formula & space group & case & method & remark & result \\
\hline
Ti3Se3S2Te & Cm, No. 8 & - & vdW-DF-cx & doubtful: it includes the strain energy of another functional's geometry & energy of formation -1.30 eV per atom \\
LaYAg2(110) & Fm-3m, No. 225 & 7.8 Å thick & r2SCAN & doubtful & density of states within about 0.2 eV of the Fermi level 1.027 states/eV per atom \\
ScRu2CoGa4(11-20) & R-3m, No. 166 & 6.4 Å thick & r2SCAN+rVV10 & doubtful: it includes the strain energy of another functional's geometry & surface energy 1.79 J/m² \\
CsAgCdTe2 & I-4m2, No. 119 & - & OFR2 & - & mean electron mass 0.18 electron masses \\
Sc4AgAl3 & Pmmm & neutral Ag-on-Al antisite (site 1 of 2), 32-atom cell, from the pure elements & r2SCAN & - & defect formation energy 0.44 eV \\
TaSe3 (tantalum triselenide) & P2_1/m, No. 11 & - & r2SCAN+rVV10 & - & density of states within about 0.4 eV of the Fermi level 0.170 states/eV per atom \\
ordered HfZrMo0.75W0.25Ir & P-43m, No. 215 & - & r2SCAN-L & - & density of states within about 0.4 eV of the Fermi level 0.821 states/eV per atom; energy of mixing from HfZrMoIr and HfZrWIr in the F-43m structure 0.273 meV/atom \\
CaBe2N2(100) & I4/mcm, No. 140 & 8.3 Å thick & HSE06 & - & calculated band gap 3.03 eV \\